## Cl6Li2Ru (R-3, No. 148)
rVV10 results
average volume per atom: 21 Å3/atom

## GeMn4Sn3Sr4 (I4mm, No. 107)
GGA-PBEsol results
remark: not the ground state
average volume per atom: 25 Å3/atom

## CCoPtY2 (P4/mmm, No. 123)
r²SCAN results
average volume per atom: 18 Å3/atom

## K2CdSiS4 (C2)
r²SCAN results
average volume per atom: 26 Å3/atom

## Sc2AlN (P63/mmc)
N12 results
average volume per atom: 16 Å3/atom

## HfOTi2 (Cmmm, No. 65)
LAK results
average volume per atom: 15 Å3/atom

## C15b Cu4MgSn
LDA results
average volume per atom: 14 Å3/atom

## F4H2KRb (I422, No. 97)
HSE06 results
average volume per atom: 15 Å3/atom